| Compound | Case | Method | Remark | E(most strongly bound state found) − E(separated reactants) [eV] | E(separated products) − E(most strongly bound state found) [eV] |
|---|---|---|---|---|---|
| GaF3(01-12) at its fivefold site | ligand transfer F* + Al(C2H5)3 → C2H5* + AlF(C2H5)2, which hands C2H5 to a top Ga atom (originally bonded to 5 F), 2.01 nm² cell | RPBE//r2SCAN+rVV10 | not checked against measurements | -1.75 | 1.29 |
| HfF4(100) | ligand transfer F* + SiCl2(CH3)2 → Cl* + SiFCl(CH3)2, which hands Cl to a top Hf atom (originally bonded to 6 F), 1.52 nm² cell | ωB97M-V//r2SCAN+rVV10 | not checked against measurements | -1.41 | 1.18 |
| surface-fluorinated wurtzite ZnO(10-10), θ(F) = 11.9 nm⁻² | ligand transfer F* + AlF(CH3)2 → CH3* + AlF2(CH3), which hands CH3 to a top Zn atom (originally bonded to 4 F and 1 O), cell area 1.34 nm² | RPBE//r2SCAN+rVV10 | not checked against measurements; the surface is metastable, as it has a lower form | -0.96 | 0.54 |
| amorphous HfO2 with 6.7 F/nm² | ligand transfer F* + GaCl3 → Cl* + GaFCl2, which hands Cl to a top Hf atom (originally bonded to 5 F and 1 O), cell area 1.19 nm² | rev-vdW-DF2//r2SCAN+rVV10 | not checked against measurements; one patch of a glass that a learned potential made; the surface is metastable, as it has a lower form | -1.30 | 1.90 |